Computed values

When hexagonal Cu2Y2Te in P-6m2 is calculated with r2SCAN meta-GGA, the a is 4.132 Å, the c is 7.837 Å, the ρ is 6.197 g/cm^3, the average nearest-neighbour interatomic distance is 2.791 Å and the average nearest-neighbor distance around Te (CN = 6) is 3.172 Å.
When a (100)-oriented tetragonal In2CuAgS4 surface in I-42m (14.1 Å slab) is calculated with r2SCAN meta-GGA, the surface energy is 1.0 J/m2.
We ran DFT (PBEsol) on triclinic Zn4CdMgS2Se4 in P1 and found that its electron effective mass is 0.12 m_0.
When monoclinic TiSn2Te5Se in Cm is calculated with PBEsol+DMFT, the highest long-lived on-site d-electron moment in the paramagnetic (PM) phase is 0.187 Bohr magnetons, the largest instantaneous d-shell magnetic moment is 1.559 Bohr magnetons and the mass enhancement m*/m is 1.053.
When a (10-10)-oriented hexagonal Ni3HfGe2 surface in P6_3/mmc (7.0 Å slab) is calculated with DFT (PBEsol), the E_vac − EF is 4.7 eV.
We ran DFT-LDA on Mg4Cu2AuGe in C2/m (remark: doubtful: it includes the strain energy of another functional's geometry) and found that its energy relative to the composition-weighted average of Mg4Au3Ge and Mg4Cu3Ge in their R-3m forms is -13.47 meV per atom.
We ran HSE06 hybrid DFT on a (11-20)-oriented rhombohedral Zn3CdS4 surface in R3m (3.9 Å slab) and found that its IP is 6.8 eV.
We ran SevenNet-l3i5 (machine-learned potential) on a Sc substitutional on Mo (site 2 of 4) in triclinic Mo4SSeTe6 in P1 (1 in every 16 substituted) (remark: doubtful: it includes the strain energy of another functional's geometry) and found that its energy of substitution is -1.9 eV.
We ran r2SCAN+SOC on a Nb substitutional on Ta in tetragonal TaYGe in I4/mmm (1 in every 10 substituted) and found that its DOS near EF (about ±0.4 eV) is 0.813 states/eV per atom.
When monoclinic Mo2TiS5Se in Cm is calculated with HSE06+D3(BJ), the calculated Eg (direct) is 0.552 eV.
We ran EAM (force field) on the (100) surface of Ag8Al in I4/mmm (8.5 Å film) and found that its surface energy is 1.1 J/m2.
When tetragonal Al3Fe4B2 in P4/mmm is calculated with BEEF-vdW, the DOS near EF (about ±0.4 eV) is 0.520 states/eV per atom.